Within GGA-PBE, LaCuBi₂ (P4/nmm) (compare: mixture) is found to have a PBE-optimized volume of 27.09 Å³/atom and a formation energy ΔEf at the Perdew–Burke–Ernzerhof level of -0.554 eV per atom.
wurtzite AlN (P63mc) was studied in DD-RSH-CAM, where its theoretical excess of the smallest direct bandgap over the fundamental bandgap at the DD-RSH-CAM level equals 0.00 eV.
Within r2SCAN meta-GGA, Gd₄Ga₂O (I4/mmm) is found to have a volume of 24 Å³/atom.
Within r2SCAN+D4, ClO (P-1) is found to have a heat of formation of 0.1 eV per atom.
Ta₃Re₂Ni₂C₃ (I4/mmm) was studied in r2SCAN meta-GGA, where its heat of formation equals -0.3 eV per atom.
Na₁₀Pt₃Au₇ (R-3m) was studied in r2SCAN meta-GGA, where its heat of formation equals -0.3 eV per atom.
Within r2SCAN fit to orders, mean field, CrThTe₃ (Pnma) is found to have a mean-field TC from exchange constants fitted to the energies of magnetic configurations of 214 K.
Within r2SCAN meta-GGA, Gd₂YS₄ (P4/mmm) is found to have a bulk modulus of 84 GPa.
Within r2SCAN meta-GGA, Lu5IrPb2 (Cmcm) is found to have a mass density of 12.17 g cm⁻³, a signed distance to the hull of all other phases (positive above) of 22 meV/atom, an E_coh of 4.99 eV per atom and a density of states at the Fermi energy of 0.78 per eV per atom.
ordered Cs₀.₅K₀.₅ScI₃ (P-6) was studied in r2SCAN+rVV10, where its volume equals 39 Å³/atom.
Within r2SCAN+rVV10, CaZn₂Bi₂ (P-3m1) is found to have a heat of formation of -0.4 eV per atom.
Within HSE06 hybrid DFT, Ba3WO6 (Fm-3m) is found to have a heat of formation of -2.6 eV per atom.